Computed values

Within LAK on r2SCAN geometries, an O atom (neighbours Zn at 2.04 Å (which has 4 O), In at 2.06 Å (5 O), In at 2.25 Å (5 O), Zn at 2.27 Å (4 O); 2.63 Å from the defect) at interstitial H (charge -1; as H on metal; nearest metals Ga at 1.7 Å, Zn at 1.7 Å, In at 3.0 Å, Ga at 3.0 Å and In at 3.2 Å) in amorphous In-Ga-Zn oxide (In:Ga:Zn = 2:2:1) (remark: such values missed their lab check; a learned potential made the glass; usually not the lowest form at this charge; includes a lasting rearrangement of the glass) is found to have a NQCC C_Q for ¹⁷O of 2.61 MHz and an electric field gradient asymmetry parameter of 0.89.